| compound | space group | system | method | remark | result |
|---|---|---|---|---|---|
| CsKGe<sub>2</sub>F<sub>6</sub> | Pm, monoclinic | - | PBEsol | - | volume 20.2 Å³ per atom |
| BaPt<sub>4</sub>Cd | F-43m, cubic | +2% equibiaxial strain in (001), other strain components zero | PET-MAD-S 1.6 (machine-learned potential) | without LO-TO splitting | top optical phonon 174 cm⁻¹ |
| LaTiNiAs2 | I-4m2 | - | PBEsol | - | bulk modulus 99 GPa |
| Ba<sub>2</sub>P | Pnnm, orthorhombic | - | PBEsol | - | density 3.837 g/cm³; mean distance to the nearest neighbour 3.157 Å; lattice constant a 7.552 Å; lattice constant b 7.581 Å; lattice constant c 4.620 Å; mean distance from the Ba site to its 3 nearest neighbours 3.171 Å |
| BaRu<sub>2</sub>GeP | I4mm, tetragonal | - | PET-OMat-S (machine-learned potential) | - | volume 21.2 Å³ per atom |
| AgCu<sub>2</sub>Al | I-4m2, tetragonal | - | PBEsol | - | calculated band gap 0.00 eV |
| PbHg2ZnTe4 | R3m | - | CAM-B3LYP+SOC | - | calculated smallest direct gap 2.698 eV |
| Hf3STe3Se2 | P1 | - | LDA | - | calculated band gap 0.00 eV |